Ti5Ge2Sb in I4/mcm, neutral Ge_Ti defect (11-fold site), supercell size: 32 atoms, reference: pure elements; r²SCAN; E_f: 1.91 eV
La3PAs2 (001) in Immm, 6.4 Å thick; HSE (remark: doubtful: this k-mesh is coarse for a metal); work function: 3.48 eV
NiB in Cmcm; PBEsol+DMFT; long-time d-shell moment in the paramagnet (maximum over sites): 0.049 μ_B; largest equal-time local magnetic moment of any d shell: 1.054 μ_B; mass enhancement factor: 1.167
3R-MoS2 in R3m, Bi substituting for Mo, 1 in 12; HSE06+D3(BJ) (remark: doubtful: it includes the strain energy of another functional's geometry); substitutional energy: 6.58 eV
CuRh2Sn2 in Pmma, neutral Va_Rh defect (10-fold site), supercell size: 30 atoms, reference: pure elements; r²SCAN; E_f: 0.97 eV
Au2Ag2In in R3m, neutral Ag vacancy (next to 9 Ag and 3 In), 35-atom cell, from the pure elements; r²SCAN; E_f: 0.61 eV
SnC7 in P-43m; RPA@r2SCAN; mixing energy relative to Sn and C in the Fd-3m structure: 1300 meV atom⁻¹
In7GaSe8 in P3m1, neutral In_Se defect (site 7 of 8), 48 atoms per supercell; DFT-LDA (remark: doubtful); net spin magnetic moment per cell: 0.283 μ_B; largest local magnetic moment (spin contribution): 0.044 μ_B
Hf4NiSi in P4/mcc; HSE; electronic DOS in a window of about ±0.4 eV centered on the Fermi energy: 0.689 states/eV per atom
MgBeZnTe3 (11-20) in P3m1, 4.2 Å thick; HSE; surface energy γ: 0.22 J/m2
Mn2FeMoO6 in R3, N substituting for O (site 1 of 2), 1 in 24; GGA-PBEsol; a-axis length: 4.908 Å; lattice parameter c: 14.15 Å; ⟨d⟩ from the doped site to its 4 NNs: 1.935 Å; ΔV/V (per-atom volumes): -1.563 %
CsSrTeF in P4/nmm; r²SCAN; V/N: 31.9 A^3/atom
Ca2GeO4 in Fddd, In_Ge defect, sublattice concentration 1/4; r²SCAN; net spin magnetic moment per cell: 1 μ_B; largest local magnetic moment (spin contribution): 0.196 μ_B
NaLiFe2P2 in P4mm; GGA-PBEsol; electronic DOS in a window of about ±0.4 eV centered on the Fermi energy: 0.536 states/eV per atom
Cs2LuAgCl6 in Fm-3m, neutral Cs vacancy, 40-atom cell, from the pure elements; optB88-vdW (remark: doubtful: it includes the strain energy of another functional's geometry); E_f: 6.00 eV
MnFe3Sn2F12 in C2; r²SCAN; largest local magnetic moment (spin contribution): 4.382 μ_B
IrRhNi2Al4 (110) in P4/mmm, 4.1 Å thick; r²SCAN (remark: doubtful); electronic DOS in a window of about ±0.2 eV centered on the Fermi energy: 0.480 states/eV per atom
HfNbMn2 (110) in Fm-3m, 6.5 Å thick; optB88-vdW (remark: doubtful: it includes the strain energy of another functional's geometry); surface energy γ: 2.62 J/m2
LaIr3Ni2 in P6/mmm, Co_Ni defect, sublattice concentration 1/12; r²SCAN; electronic DOS in a window of about ±0.4 eV centered on the Fermi energy: 0.885 states/eV per atom; spin polarisation in the vicinity of the Fermi level: -4.80 %; net spin magnetic moment per cell: 1.679 μ_B; largest local magnetic moment (spin contribution): 1.803 μ_B
Ti2Pt2Co3Cu in Pm; EAM (force field); V/N: 13.4 A^3/atom
BaMnAs2O8 (100) in C2/m, 12.1 Å thick; r²SCAN (remark: not the ground state); surface energy γ: 1.39 J/m2
Au12InSi in R-3; r²SCAN (remark: doubtful: it relaxed to a cell whose proportions differ from the given one's by over 8%); formation energy per atom: 0.01 eV/atom
Ba3Pd2Ag7 in R-3m; GGA-PBEsol; stiffness matrix element C33: 96.00 GPa; stiffness matrix element C44: 21.18 GPa; Poisson's ratio (Voigt–Reuss–Hill average): 0.350; vL (polycrystal): 3.294 km/s; transverse acoustic velocity vT in polycrystalline form: 1.580 km/s; Debye temperature (elastic): 188.2 K
MnTe2 (001) in Pa-3, 12.6 Å thick; BLYP (remark: doubtful: it includes the strain energy of another functional's geometry); surface energy γ: -0.20 J/m2